{"compound": "amorphous Si3N4 with 4.3×10¹⁴ cm⁻² NH2 and 4.3×10¹⁴ cm⁻² NH", "system": "reaction [C2H3O2]* + Mo(PhEt)2 → [C2H3O2]Mo(PhEt)* + PhEt (Mo(PhEt)2 = bis(ethylbenzene)molybdenum) at a full inhibitor layer of acetic acid (bound by AcOH + NH2* → C2H3O2* + NH3; 4.3 per nm²), less one molecule per cell,, 1.16 nm² cell", "method": "rev-vdW-DF2//r2SCAN+rVV10", "remark": "not checked against measurements; from a constrained structure, not a true saddle; its edge-sharing tetrahedra may be unusually reactive; one patch of a glass that a learned potential made; the constraint may raise the top; the slab has a lower form", "transition-state energy (relative to the separated reactants) [eV]": 0.99, "activation barrier (from the adsorbed state) [eV]": 1.89}
{"compound": "SiClI(ads) → SiI(ads) + Cl(ads) on Si-terminated CoSi2(111)", "method": "r2SCAN+rVV10//rev-vdW-DF2", "remark": "not checked against measurements", "reaction energy (each species adsorbed separately) [eV]": -0.26}
{"compound": "bare TiSi2(001) in the C54 phase", "system": "reaction SiMe3(NMe2) → SiMe3* + NMe2* (with further changes of bonds; SiMe3(NMe2) = (dimethylamino)trimethylsilane), 1.57 nm² cell", "method": "RPBE//r2SCAN+rVV10", "remark": "r2SCAN+rVV10 missed its lab check on barriers; includes a rearrangement of the surface; the slab has a lower form", "activation barrier (from the adsorbed state) [eV]": 1.02}
{"compound": "the aqueous cleavage of the Mo-O bond of MoO2(OH)-OMoO2OH (a cluster model of MoO3) by water", "system": "3 further explicit waters, in pure water, hydrolysis", "method": "ωB97M-V/SMD//B3LYP-D4", "remark": "this method missed its lab check; in ωB97M-V/SMD it lies below a neighboring minimum, so is no barrier from that side; includes the metal's uptake of water; the metal may hold too few waters; forms with a further bridge, which can be much lower, were left out", "Gibbs energy of the transition state relative to the separated reactants (Mo-O breaks, 25 °C) [kJ/mol]": 24.6}
{"compound": "polar orthorhombic (Pca21) ZrO2 with Y on 12.5% of the cation sites and F on 6.25% of the anion sites", "system": "stress-free, one quasi-random Zr28Y4O60F4 cell", "method": "r2SCAN+rVV10", "remark": "not checked against measurements", "lattice constant a [Å]": 5.296, "lattice constant b [Å]": 5.101, "lattice constant c [Å]": 5.137}
{"compound": "CH2NH* → CHNH* + H* on Si/Ti-terminated Ti5Si3(0001)", "method": "rev-vdW-DF2", "remark": "this method missed its lab check; the program warned about an electronic state", "activation barrier from the adsorbed reactant [eV]": 0.45, "energy of the transition state relative to the gas-phase reactant [eV]": -2.38}
{"compound": "the gas-phase dissociative electron attachment e⁻ + Zn(SiMe3)2 → Zn(SiMe3)⁻ + SiMe3", "method": "ωB97M-V//ωB97X-D3(BJ)", "remark": "not checked against measurements", "thermochemical threshold energy at 0 K [eV]": 1.92}
{"compound": "WSi2 (tungsten disilicide)", "space_group": "No. 139", "system": "freestanding 1.36-nm-thick (110)-oriented thin film, 6 atomic layers", "method": "RPBE on rescaled r2SCAN geometries", "density of states at the Fermi level [states/(eV atom)]": 0.552}
{"compound": "gaseous [VPh4]2", "method": "PBE0-D3(BJ)", "remark": "a ground state's spin is unsure", "energy of the broken-symmetry singlet relative to the triplet [kJ/mol]": 0.0}
{"compound": "bare W(110) slab", "system": "dichlorobis(cyclopentadienyl)hafnium adsorbed on a full inhibitor layer of aniline (bound by aniline → C6H6N* + ½ H2; 2.0 per nm²), 1.48 nm² cell", "method": "transition-state theory on rev-vdW-DF2//r2SCAN+rVV10", "remark": "not checked against measurements; with estimated vibrations", "Arrhenius activation energy of molecular desorption (250 °C) [eV]": 0.93, "log10 of the rate constant of molecular desorption in s⁻¹ (150 °C)": 7.7, "log10 of the rate constant of molecular desorption in s⁻¹ (250 °C)": 9.8, "log10 of the rate constant of molecular desorption in s⁻¹ (350 °C)": 11.3}
{"compound": "Ga-doped Si3Ge (P-4m2, 2.08% of Ge sites substituted, 2.5×10²⁰ cm⁻³)", "system": "ordered alloy, periodic array of neutral dopants, at the undoped r2SCAN lattice, no spin-orbit coupling", "method": "LAK on r2SCAN geometries", "remark": "not checked against measurements", "dopant scattering potential for holes (rms matrix element times cell volume, between states 0.40 Å⁻¹ apart and 0.08 eV from the band edge) [eV Å³]": 220}
{"compound": "C", "space_group": "Fd-3m", "system": "F on C's site, charge +2, spin 1/2, about C3v symmetry, nucleus: C with 1 F at 1.46 Å and 3 C at 1.51 Å, 2.93 Å from the atom with the most spin", "method": "r2SCAN on HSE06 geometries", "net spin on the atom (in its Voronoi cell) [electrons]": 0.045}
{"compound": "EtNH2 adsorbed on Ru(0001), with a quarter layer of O in hcp hollows (2×2)", "system": "coverage 0.99 per nm², intact", "method": "vdW-DF2", "shortest bond from adsorbate N to surface Ru [Å]": 2.31}
{"compound": "m-ZrO2 (P21/c) with Si on 12.5% of cation sites, layered dopant ordering in contiguous cation planes normal to the polar-phase c axis", "system": "stress-free, Zr28Si4O64 cell", "method": "GGA-PBEsol", "remark": "the monoclinic phase is strongly distorted", "mean static permittivity (at fixed strain)": 20.3, "lowest principal static permittivity (at fixed strain)": 17.4, "middle principal static permittivity (at fixed strain)": 20.0, "highest principal static permittivity (at fixed strain)": 23.6}
{"compound": "amorphous phase of In-Ga-Zn-O with 4:1:1 cation stoichiometry", "system": "In atom (bonded to 6 O; 3.63 Å from the defect) at an O vacancy holding two H (charge 0; as two H on metals; the missing O was bonded to 4 In; nearest metals In at 2.2 Å, In at 2.2 Å, In at 2.2 Å, In at 2.3 Å and In at 3.7 Å)", "method": "r²SCAN", "remark": "such values missed their lab check, which had only other elements; a learned potential made the glass; includes a lasting rearrangement of the glass", "quadrupole coupling C_Q of ¹¹⁵In [MHz]": -182, "field-gradient asymmetry η": 0.81}
{"compound": "gaseous GaMe3(NH3)", "system": "name: amminetrimethylgallium", "method": "ωB97M-V//ωB97X-D3(BJ)", "remark": "not checked against measurements; the ion is at best metastable", "anion vertical detachment energy (the anion is in loosely held pieces) [eV]": 0.77}
{"compound": "amorphous In-Ga-O with In:Ga = 1:1", "system": "Ga atom (bonded to 5 O; 3.24 Å from the defect) at an O vacancy holding one H (charge -1; as H on metal; the missing O was bonded to 3 In and 1 Ga; nearest metals In at 2.0 Å, Ga at 2.1 Å, In at 2.2 Å, In at 2.4 Å and Ga at 3.2 Å)", "method": "HSE06 on r2SCAN geometries", "remark": "such values missed their lab check; a learned potential made the glass; it may ionize in a larger cell; metals trap two of the electrons, and in HSE06 such forms are almost never as stable as charge +1", "quadrupole coupling C_Q of ⁷¹Ga [MHz]": -13.8}
{"compound": "V_O near the a-SiO2/a-InGaZnO4 interface, model 2", "system": "5.4 Å into the amorphous SiO2 from interface 1, total charge 0, reaction: Si-Si + NH3 → Si-NH2 + H-Si", "method": "r2SCAN+rVV10 + transition-state theory with a kT/h prefactor", "remark": "one path at one site in one model; not checked against measurements", "log10 of the zero-point-corrected forward rate per second (at 125 °C)": -16.9, "log10 of the zero-point-corrected forward rate per second (at 400 °C)": -4.5, "log10 of the zero-point-corrected reverse rate per second (at 125 °C)": -10.9, "log10 of the zero-point-corrected reverse rate per second (at 400 °C)": -1.0}
{"compound": "amorphous SiO2 with 4.1×10¹⁴ OH/cm²", "system": "reaction O-H* + Zr(NMe2)4 → O-Zr(NMe2)3* + HNMe2 (Zr(NMe2)4 = tetrakis(dimethylamido)zirconium) at a full inhibitor layer of bis(dimethylamino)dimethylsilane (bound by SiMe2(NMe2)2 + H* → SiC4H12N* + C2H7N; 2.1 per nm²), less one molecule per cell,, 1.45 nm² cell, gas at 10 Pa", "method": "transition-state theory on ωB97M-V//r2SCAN+rVV10", "remark": "not checked against measurements; an upper limit; one patch of a glass that a learned potential made; the reference layer relaxed to a lower form; the slab has a lower form; with estimated vibrations", "log10 of the net rate per site in s⁻¹, ignoring competing reactions (150 °C)": 4.2, "log10 of the net rate per site in s⁻¹, ignoring competing reactions (250 °C)": 4.1, "log10 of the net rate per site in s⁻¹, ignoring competing reactions (350 °C)": 4.1}
{"compound": "rhombohedral perovskite lanthanum aluminate", "system": "Cl_i migration, path: the lowest for long-range travel, charge +1", "method": "r²SCAN", "remark": "not checked against measurements", "migration barrier [eV]": 1.71}
{"compound": "bixbyite indium oxide", "space_group": "No. 206", "system": "vacancy on the O sublattice, charge +1, spin 1/2, about C1 symmetry, nucleus: O with 4 In at 2.15 to 2.28 Å, 2.15 Å from the atom with the most spin", "method": "PBEsol on HSE06 geometries", "remark": "probably depends on the cell's size; the sign means little, as η is near 1", "quadrupole coupling eQVzz/h of ¹⁷O [MHz]": -1.53}
{"compound": "fluorinated α-Al2O3(0001), with 15.3 bridging F per nm²", "system": "etch step *AlF3 + HF(g) → *AlF3-F + H (on 1 O) (HF splitting its H-F bond), 1.37 nm² cell", "method": "transition-state theory on r2SCAN+rVV10", "remark": "not checked against measurements; a lower path may exist; a surface atom is also pulled from its site", "log10 of the rate of crossing the barrier in s⁻¹ (from the gas at 1 Torr, per free site, 25 °C)": -58.9, "log10 of the rate of crossing the barrier in s⁻¹ (from the gas at 1 Torr, per free site, 250 °C)": -32.4, "log10 of the rate of crossing the barrier in s⁻¹ (from the gas at 1 Torr, per free site, 600 °C)": -18.3, "log10 of the rate constant of crossing the barrier in s⁻¹ (from the adsorbed state, 25 °C)": -52.6}
{"compound": "NiSi (nickel monosilicide)", "space_group": "No. 62", "system": "randomly located carbon interstitial defects (C_i), 3.1 per 100 lattice sites, begun on the site that a learned potential chose", "method": "LDA on PBEsol geometries", "remark": "the interstitials may not be on their most stable site; many defects may have changed form on relaxing", "density of states at the Fermi level [states/(eV atom)]": 0.30}
{"compound": "gaseous In(SiCl3)Cl2", "system": "name: dichloro(trichlorosilyl)indium", "method": "binary-encounter-Bethe (BEB) theory on Hartree-Fock orbitals with an ωB97M-V threshold", "remark": "not checked against measurements", "total electron-impact ionization cross section at 12 eV [Å²]": 0.221, "total electron-impact ionization cross section at 15 eV [Å²]": 2.04, "total electron-impact ionization cross section at 20 eV [Å²]": 7.00, "total electron-impact ionization cross section at 30 eV [Å²]": 13.7, "total electron-impact ionization cross section at 50 eV [Å²]": 19.2, "total electron-impact ionization cross section at 70 eV [Å²]": 20.4}
{"compound": "gaseous As(SH)2", "system": "name: bis(sulfanyl)arsenic", "method": "ωB97X-D3(BJ)", "zero-point energy [eV]": 0.525, "lowest harmonic wavenumber [cm-1]": 150, "highest harmonic wavenumber [cm-1]": 2750}
{"compound": "unsupported (001) thin film of β-phase (C2/m) Ga2O3 with a thickness of 6 cation layers", "system": "indexed on a 12.2 × 3.0 × 5.8 Å cell, 2×1 cell, with 1 × (3 O replaced by 2 N) on each face per 37 Å² cell", "method": "r2SCAN+rVV10", "remark": "not checked against measurements", "mean bond length of N bound to 4 cations (inside the film) [Å]": 1.91, "mean Bader charge of N bound to 4 cations (inside the film) [e]": -1.58}
{"compound": "wurtzite AlN with Sc on 50% of the cation sites, with the dopants filling whole columns along c", "system": "stress-free, Al24Sc24N48 cell", "method": "HSE", "static permittivity perpendicular to c (at fixed strain)": 9.93, "static permittivity along c (at fixed strain)": 16.01}
{"compound": "o-hafnium oxide", "space_group": "No. 29", "system": "Si-for-Hf substitution, in its lowest form at each charge", "method": "r²SCAN", "remark": "the supercell may bias an open shell's anisotropy; not checked against measurements", "lowest principal value of the elastic dipole (positive if it expands the crystal) (charge +1, Fermi level at the valence band top) [eV]": -11.7, "middle principal value of the elastic dipole (positive if it expands the crystal) (charge +1, Fermi level at the valence band top) [eV]": -3.5, "highest principal value of the elastic dipole (positive if it expands the crystal) (charge +1, Fermi level at the valence band top) [eV]": 4.1}
{"compound": "gas-phase ion-pair formation e⁻ + c-C4F8 → c-C4F7⁺ + F⁻ + e⁻", "system": "parent molecule: octafluorocyclobutane", "method": "r2SCAN-D4//ωB97X-D3(BJ)", "remark": "not checked against measurements", "thermochemical threshold energy at 0 K [eV]": 11.57}
{"compound": "gaseous WF2(OH)⁺", "system": "singlet, cation of: difluoro(hydroxo)tungsten", "method": "r2SCAN-D4//ωB97X-D3(BJ)", "remark": "a ground state's spin is unsure", "electronic energy of the triplet relative to the singlet [eV]": 0.03}
{"compound": "amorphous InGaZnO4 generated with a cooling rate of 270 K/ps", "system": "O atom (bonded to 2 Ga and 1 Zn; 3.61 Å from the defect) at an O vacancy (charge 0; the missing O was bonded to 2 In and 1 Ga; nearest metals In at 1.7 Å, In at 2.1 Å, Ga at 2.4 Å, Ga at 3.1 Å and Ga at 3.4 Å)", "method": "HSE06 on r2SCAN geometries", "remark": "such values missed their lab check; a learned potential made the glass; the structure isn't a minimum in HSE06", "quadrupole coupling C_Q of ¹⁷O [MHz]": 5.32}
{"compound": "hydrogen-terminated GaN(0001) surface", "system": "reaction InCH3(g) + H* → InH(CH3)* (insertion in a surface bond) at a surface Ga atom, H on three top atoms in four, 1.05 nm² cell", "method": "r2SCAN+rVV10", "zero-point correction to the activation barrier (from the adsorbed state) [eV]": -0.04, "zero-point correction to the transition-state energy (relative to the separated reactants) [eV]": 0.04, "zero-point correction to the adsorption energy before reaction [eV]": 0.08}